Computed values

| crystal | space group | lab value | theory | result |
|---|---|---|---|---|
| monoclinic Y<sub>2</sub>Ge<sub>2</sub>O<sub>7</sub> | P2<sub>1</sub>/c | - | r²SCAN+rVV10 | ρ 4.79 g cm⁻³; decomposition energy ΔE<sub>d</sub> (compound minus competing phases) 91 meV per atom; cohesive energy of the solid 6.18 eV/atom |
| tetragonal Sc<sub>2</sub>NiAl<sub>4</sub>Ge<sub>2</sub> | I4/mmm | - | r²SCAN+rVV10 | ρ 4.43 g cm⁻³; decomposition energy ΔE<sub>d</sub> (compound minus competing phases) -4 meV per atom; cohesive energy of the solid 4.68 eV/atom; density of states at the Fermi level 0.30 per eV per atom |
| rhombohedral Na<sub>3</sub>CuSe<sub>2</sub> | R-3c | - | r²SCAN+rVV10 | ρ 3.29 g cm⁻³; decomposition energy ΔE<sub>d</sub> (compound minus competing phases) 42 meV per atom; cohesive energy of the solid 3.11 eV/atom |
| orthorhombic Sc<sub>4</sub>Sb<sub>3</sub>Se | Cmmm | - | DFT (PBEsol) | ρ 5.57 g cm⁻³; decomposition energy ΔE<sub>d</sub> (compound minus competing phases) 14 meV per atom; density of states at the Fermi level 0.30 per eV per atom |
| rhombohedral Sc<sub>2</sub>Zr<sub>5</sub>O<sub>13</sub> | R3 | Sc2Zr5O13 (R-3): density = 5420 kg/m³ | DFT (r2SCAN) | ρ 5.48 g cm⁻³; decomposition energy ΔE<sub>d</sub> (compound minus competing phases) 42 meV per atom; cohesive energy of the solid 7.40 eV/atom |
| CsCl-type LaIn | Pm-3m | - | DFT (PBEsol) | ρ 7.14 g cm⁻³; decomposition energy ΔE<sub>d</sub> (compound minus competing phases) 12 meV per atom; density of states at the Fermi level 0.52 per eV per atom |
| monoclinic ThHf<sub>5</sub>N<sub>6</sub> | C2/m | - | DFT (r2SCAN) | ρ 13.37 g cm⁻³; decomposition energy ΔE<sub>d</sub> (compound minus competing phases) 131 meV per atom; cohesive energy of the solid 7.35 eV/atom; density of states at the Fermi level 0.32 per eV per atom |
| trigonal LaTe<sub>2</sub> | P-3m1 | LaTe2 (Fe2As structure, P4/nmm): density = 6.82 g/cm³ | vdW-DF3-opt2 | ρ 5.61 g cm⁻³; decomposition energy ΔE<sub>d</sub> (compound minus competing phases) 452 meV per atom; density of states at the Fermi level 1.06 per eV per atom |